With r²SCAN, we obtain for Ca5YZn6 (space group No. 65) a CIELAB lightness L* of 75, a CIE a* of 2, a b* of -8 and a metric chroma C*_ab of 8.

Calculations on CaPd4Al8 (space group I4/mmm) with r²SCAN yield a CIELAB lightness L* of 77, a CIE a* of 1, a b* of -1 and a metric chroma C*_ab of 1.

Calculations on Ca3YZn4 (space group No. 123) with r²SCAN yield a CIELAB lightness L* of 75, a CIE a* of 2, a b* of -6 and a metric chroma C*_ab of 6.

With r²SCAN, we obtain for Ca4PdAu (space group C2/c) a CIELAB lightness L* of 86, a CIE a* of -4, a b* of 11 and a metric chroma C*_ab of 12.

With r²SCAN, we obtain for Ni3InSnS2 (space group No. 166) a CIELAB lightness L* of 72, a CIE a* of 1, a b* of 6 and a metric chroma C*_ab of 6.

Calculations on SrAgAs (space group No. 109) with r2SCAN+rVV10 yield a CIELAB lightness L* of 73, a CIE a* of -3, a b* of 4 and a metric chroma C*_ab of 5.

Calculations on Ru2SnSi (space group No. 123) with r²SCAN yield a CIELAB lightness L* of 76, a CIE a* of -2, a b* of 2 and a metric chroma C*_ab of 3.

Calculations on ScNi4Cd (space group No. 216) with r²SCAN yield a CIELAB lightness L* of 81, a CIE a* of 4, a b* of 10 and a metric chroma C*_ab of 11.